Computed values

## Si, interstitial Cd atom (Cd$_{\mathrm{i}}$), charge +1, spin 1/2, about Td symmetry, nucleus: Si with 4 Si at 2.36 Å, 7.08 Å from the atom with the most spin, mean of 4 alike
PBEsol on HSE06 geometries results
remark: this charge is never the stable one; probably depends on the cell's size
Voronoi atomic spin population ρ: 0.002 electrons

## 4H-SiC, complex formed by a substitutional P impurity at the Si site and a Si vacancy (P$_{\mathrm{Si}}$–V$_{\mathrm{Si}}$), 4H polytype, charge 0, spin 3/2, on the hexagonal site of Si and the quasi-cubic site of Si, about Cs symmetry, nucleus: Si with 4 C at 1.84 to 1.90 Å, 3.71 Å from the atom with the most spin, mean of 2 alike
PBEsol on HSE06 geometries results
Voronoi atomic spin population ρ: 0.014 electrons